According to MGGAC, the (100) surface of MgHg4SeTe4 in Imm2 (6.8 Å film) has an electron affinity of 3.9 eV.
At the r²SCAN level, a (11-20)-oriented surface of ClCsO3 in R3m (6.3 Å thick layer) shows an electron affinity of 0.6 eV.
According to optB88-vdW, a (001) slab of AgCl2Cs (ca. 11 Å thick) has an electron affinity of 2.9 eV.
According to r²SCAN+rVV10, a 2D slab of ordered In0.5Ga0.5Se0.5Te0.5 in P63mc (1-layer-thick film) (remark: doubtful) has an electron affinity of 4.0 eV.